First-principles data

VMo3Ru12 (No. 44) by DFT-PBEsol -> polycrystalline P-wave velocity 6.832 km/s, transverse elastic wave velocity in the polycrystal 3.810 km/s, elastic Debye temperature θD 528.4 K
AgCu4Zn5 (P4/mmm), (110) surface, 8.1 Å film by DFT-r2SCAN -> work function Φ 4.55 eV